| compound | case | functional | remark | result |
|---|---|---|---|---|
| elementary step Ti(CH₂)Cl₃* → TiCl₃* + CH₂* over Si/Ti-terminated C54-TiSi₂(131) with lattice axes ordered a < b < c | - | rev-vdW-DF2 | - | Ti-C distance in the transition state (breaking bond) 3.13 Å; magnitude of the transition state's imaginary frequency (rigid slab) 44 cm-1; net Bader charge on the adsorbate in the transition state -1.55 e; zero-point correction to the forward barrier 0.02 eV |
| Ti(CH₃)Cl₃(a) → TiCl₃(a) + CH₃(a) on Al-terminated Al₃Ti(110) with 3.6 adsorbed CH₃CH(CH₂)CH₃ per nm² | A = 1.4 nm² | rev-vdW-DF2 | the barrier may be too high, as the path starts above the reactants' lowest state; the layer rearranges into a higher form than its reference, and a lower one may exist; a lower path may have been missed; DFT didn't follow the whole path | Ti-C distance in the transition state (breaking bond) 2.05 Å; magnitude of the transition state's imaginary frequency (rigid slab) 40 cm-1; zero-point correction to the forward barrier 0.00 eV |